Computed values

When a surface N atom (bonded to 2 H and Si, and to Hf of the adsorbate; donating an H bond to Cl, donating an H bond to N; level with the adsorbate-free surface's top heavy atom; one of 3 alike) beside the adsorbed product of the step N-HfCl3* + NH3 → N-HfCl2(NH2)* + HCl (earlier: HfCl4 binds at N-H and loses Cl as HCl) on (0001) face of beta-Si$_3$N$_4$ bearing 6.0 NH$_2$ and 6.0 NH species per square nanometre (surface concentration Γ = 0.67 nm⁻²) is calculated with r2SCAN on r2SCAN+rVV10 geometries (remark: the product may have lower forms), the ground-state QTAIM charge of N is -1.64 e, the net Bader charge of the core-ionized nitrogen atom, core-hole charge included is -1.45 e and the full span of initial-state N 1s XPS shifts within the set of like atoms (highest − lowest) is 0.23 eV.